DFT results

[r2SCAN+rVV10] rhombohedral Ga3N2As (#155): directional harmonic mean hole mass ⟨1/m_h*⟩⁻¹ = 1.800 m_e
[r2SCAN+D3(BJ)] monoclinic C6H4BClF3PO2 (#15) (remark: doubtful): directional harmonic mean hole mass ⟨1/m_h*⟩⁻¹ = 6.752 m_e
[mBJ] Rb2InBiCl6 (R3), on the lattice of K2InBiCl6: directional harmonic mean hole mass ⟨1/m_h*⟩⁻¹ = 0.379 m_e
[DFT (LDA)] monoclinic GaZnAgS3 (#8), -2% isotropic strain within the (001) plane: directional harmonic mean hole mass ⟨1/m_h*⟩⁻¹ = 1.004 m_e
[DFT (r2SCAN)] trigonal Cd5BeTe6 (#156): directional harmonic mean hole mass ⟨1/m_h*⟩⁻¹ = 0.285 m_e
[DFT-PBEsol] tetragonal Ni4ZrHf2As4 (#121): directional harmonic mean hole mass ⟨1/m_h*⟩⁻¹ = 0.563 m_e
[SCAN+rVV10] Pb6SSeTe4 (Cm): directional harmonic mean hole mass ⟨1/m_h*⟩⁻¹ = 0.177 m_e
[optB86b-vdW] tetragonal carbon diselenide (CSe2) (#136), at 3 GPa (remark: doubtful): directional harmonic mean hole mass ⟨1/m_h*⟩⁻¹ = 0.563 m_e
[AM05] hexagonal CuAgCs2Te2 (#187): directional harmonic mean hole mass ⟨1/m_h*⟩⁻¹ = 0.179 m_e, G_VRH = 16.79 GPa, VRH Young's modulus = 42.48 GPa, stiffness matrix element C11 = 70.07 GPa, stiffness matrix element C12 = 31.36 GPa
[TASK] triclinic Ga2MgSSe3 (#1): directional harmonic mean hole mass ⟨1/m_h*⟩⁻¹ = 0.749 m_e
[GLLB-SC] monoclinic TlSbP2S6 (#4): directional harmonic mean hole mass ⟨1/m_h*⟩⁻¹ = 1.312 m_e
[DFT (r2SCAN)] cubic hafnium(IV) oxide (HfO2) (#205) (remark: doubtful: two programs disagree under PBEsol): directional harmonic mean hole mass ⟨1/m_h*⟩⁻¹ = 1.256 m_e
[DFT (r2SCAN)] orthorhombic HgAs2 (#33) (remark: doubtful: two programs disagree under PBEsol): directional harmonic mean hole mass ⟨1/m_h*⟩⁻¹ = 0.409 m_e
[DFT-PBEsol] tetragonal ordered MgSn0.5Si0.5N2 (#121), at 3 GPa: directional harmonic mean hole mass ⟨1/m_h*⟩⁻¹ = 1.440 m_e
[r2SCAN+D3(BJ)] C3H6N8O6 (P-1), at 2 GPa (remark: doubtful): directional harmonic mean hole mass ⟨1/m_h*⟩⁻¹ = 3.995 m_e
[rVV10] rhombohedral C6H18Cr2N12 (#148), -1.6% [1-100] uniaxial strain (remark: doubtful): directional harmonic mean hole mass ⟨1/m_h*⟩⁻¹ = 7.244 m_e
[mBJ] CaBi2O6 (P-31m), -0.5% biaxial strain in the (10-10) plane: directional harmonic mean hole mass ⟨1/m_h*⟩⁻¹ = 5.023 m_e
[DFT-PBEsol] scheelite-type BaMoO4 (I41/a), +3% uniaxial strain along [100]: directional harmonic mean hole mass ⟨1/m_h*⟩⁻¹ = 2.901 m_e, elastic strain energy = 2.186 meV atom⁻¹, tension-positive uniaxial stress = 1.548 GPa
[DFT-PBEsol] tetragonal ordered Ba0.25Sr0.25Ca0.5Se2 (#89), same cell size and shape as BaSrCa2Te8: directional harmonic mean hole mass ⟨1/m_h*⟩⁻¹ = 0.507 m_e
[r2SCAN+D3(BJ)] BiSe2 (C2/m): directional harmonic mean hole mass ⟨1/m_h*⟩⁻¹ = 0.245 m_e
[DFT (LDA)] α-oxygen (O) (remark: doubtful): directional harmonic mean hole mass ⟨1/m_h*⟩⁻¹ = 4.620 m_e
[PBEsol+U] rhombohedral ScAuO2 (#166): directional harmonic mean hole mass ⟨1/m_h*⟩⁻¹ = 0.341 m_e, G_VRH = 44.07 GPa, VRH Young's modulus = 120.4 GPa, stiffness matrix element C11 = 210.9 GPa, stiffness matrix element C12 = 76.59 GPa
[SOGGA] tetragonal SnLi2MgS4 (#111): directional harmonic mean hole mass ⟨1/m_h*⟩⁻¹ = 0.690 m_e
[GLLB-SC] C6N6O3 (P21), at 2 GPa (remark: doubtful): directional harmonic mean hole mass ⟨1/m_h*⟩⁻¹ = 4.132 m_e